Calculated properties

Q: What does HSE06 give for MgB2S4 (space group I-4, tetragonal)?
A: The calculated band gap E_g is 3.81 eV.

Q: What does r²SCAN+rVV10 give for InSbSi2Te6 (space group R3, rhombohedral)?
A: The energy relative to competing phases is -2 meV/atom.

Task: estimate the r²SCAN+rVV10 result for Zn4Sb2S7 (space group Cm, monoclinic).
Answer: calculated density 4.07 g cm⁻³, energy relative to competing phases 73 meV/atom and cohesive energy (E_coh) 3.25 eV per atom

Task: estimate the r²SCAN+rVV10 result for SrSnGeSe3S (space group P21/m, monoclinic).
Answer: formation energy -0.90 eV per atom

Q: What does r2SCAN give for Zr2BeSi3 (zirconium beryllium silicide) (space group P-6m2, hexagonal)?
A: The formation energy is -0.49 eV per atom.

Task: estimate the r²SCAN+rVV10 result for Ba2BiSb2 (barium bismuth antimonide) (space group C2/m, monoclinic).
Answer: Bi EFG V_zz -130.28 10²¹ V/m², η_Q(Bi) 0.30 and highest pure quadrupole resonance frequency of bismuth-209 219.9 MHz

Task: estimate the an optimally tuned hybrid with spin-orbit coupling result for NaIrS2 (space group R-3m).
Answer: calculated band gap E_g 1.94 eV

Q: What does r²SCAN, of the electrons alone, at long wavelengths give for HfTi2S6 (hafnium titanium sulfide) (space group P21/m, monoclinic)?
A: The refractive index is 3.324 and the birefringence is 1.443.

Task: estimate the r2SCAN result for MgMn2As2 (magnesium manganese arsenide) (space group P-3m1, trigonal).
Answer: conduction-band effective mass 1.21 m₀

Q: What does r2SCAN give for ScNiAsH (space group P4/nmm)?
A: The magnetization M is 0.00 μB/atom.

Q: What does HSE06 give for Ga12P10Se2S (space group Cm, monoclinic)?
A: The volume is 21.2 Å³/atom.

Task: estimate the PBEsol result for SrAlSi3 (strontium aluminum silicide) (space group I4mm, tetragonal).
Answer: volume 19.9 Å³/atom

Q: What does r2SCAN give for Rb2NaLuF6 (space group Fm-3m)?
A: The high-frequency dielectric constant is 2.07, the lowest Γ-point optical vibrational wavenumber is -19 cm⁻¹ and the frequency of the highest optical mode at the Γ point (LO–TO splitting included) is 512 cm⁻¹.

Task: estimate the r²SCAN, from the Fermi surface result for B2 ScAl (space group Pm-3m).
Answer: average unscreened plasma frequency 3.67 eV

Task: estimate the r²SCAN+rVV10 result for ThNCl (space group P4/nmm, tetragonal) (remark: without LO-TO splitting).
Answer: highest optical phonon frequency at Γ 575 cm⁻¹

Task: estimate the r2SCAN result for Sr2ZnTeO6 (space group I4/m).
Answer: calculated density 6.14 g cm⁻³ and cohesive energy (E_coh) 4.67 eV per atom

Task: estimate the r²SCAN+rVV10 result for CaInSbTe (space group P3m1, trigonal).
Answer: magnetization M 0.00 μB/atom

Task: estimate the r²SCAN+rVV10 result for LaBi2O3 (lanthanum bismuth oxide) (space group P-3m1, trigonal).
Answer: volume 20.7 Å³/atom

Task: estimate the r²SCAN+rVV10 result for CsYTe2 (space group R-3m).
Answer: calculated density 5.08 g cm⁻³, energy relative to competing phases 10 meV/atom and cohesive energy (E_coh) 4.20 eV per atom

Task: estimate the r²SCAN+rVV10 result for RuBi4I2 (ruthenium bismuth iodide) (space group I4/m, tetragonal).
Answer: vertical energy spacing from the valence band edge to the next band below 0.64 eV, minimum CB to CB+1 separation ΔE_min around the CBM 0.00 eV, minimum splitting between the top two valence bands near the VBM 0.15 eV, mean effective mass m* of the heavier charge carrier 3.46 m₀ and electron–hole directional contrast 8.4

Q: What does r²SCAN, from the Fermi surface give for FeNiSb4 (iron nickel antimonide) (space group P2/m, monoclinic)?
A: The average unscreened plasma frequency is 3.22 eV.

Task: estimate the HSE06 result for AuS2 (gold sulfide) (space group C2/c, monoclinic).
Answer: calculated band gap E_g 1.62 eV

Task: estimate the r2SCAN result for Sr(N3)2 (space group I4/mmm, tetragonal).
Answer: volume 15.8 Å³/atom

Task: estimate the r2SCAN result for NbAsS (space group Immm, orthorhombic).
Answer: formation energy -0.81 eV per atom

Q: What does optB88-vdW give for Bi2HgTe4 (bismuth mercury telluride) (space group R-3m, rhombohedral)?
A: The calculated density is 7.97 g cm⁻³ and the total density of states (TDOS) at E_F is 0.04 per eV per atom.

Task: estimate the r²SCAN+rVV10 result for La3TlO (space group Pm-3m).
Answer: calculated density 8.19 g cm⁻³, energy relative to competing phases -59 meV/atom, cohesive energy (E_coh) 5.15 eV per atom and total density of states (TDOS) at E_F 0.57 per eV per atom

Q: What does HSE06 give for NaPb2BrF4 (space group P4/mmm, tetragonal)?
A: The calculated band gap E_g is 3.78 eV.

Q: What does r2SCAN give for AgScIn2Br6 (silver scandium indium bromide) (space group Fm-3m, cubic)?
A: The magnetization M is 0.00 μB/atom.

Task: estimate the r²SCAN, of the electrons alone, at long wavelengths result for CsAuS (space group Cmcm).
Answer: birefringence 0.461

Task: estimate the r2SCAN result for YBC (space group C2/m, monoclinic).
Answer: volume 14.1 Å³/atom

Q: What does r²SCAN+rVV10 give for Li2Bi (space group Cmcm)?
A: The volume is 21.3 Å³/atom.

Q: What does r2SCAN give for TiCuH (titanium copper hydride) (space group P4/mmm, tetragonal)?
A: The formation energy is -0.21 eV per atom.